Computed values

crystal; symmetry; functional; valence spin splitting [meV]; valence spin splitting coefficient α [eV Å]; conduction spin splitting [meV]; conduction spin splitting coefficient α [eV Å]
thortveitite-type Y₂Si₂O₇; -; r2SCAN+SOC; 0.00; 0.00; 0.00; 0.00
C₁₂H₁₄ClN₅O₄; P-1; r2SCAN+SOC; 0.00; 0.00; 0.00; 0.00
C₁₄H₁₅FO₃S; P-1; r2SCAN+SOC; 0.00; 0.00; 0.00; 0.00
Ba₃Hf₂O₅S₂; I4/mmm; r2SCAN+SOC; 0.00; 0.00; 0.00; 0.00